When atomic H adsorbed on Ir(111) precovered with 7.8 F per nm² (1.03 nm² cell) is calculated with rev-vdW-DF2, the nearest-neighbour H_ads–Ir_surf distance is 1.60 Å.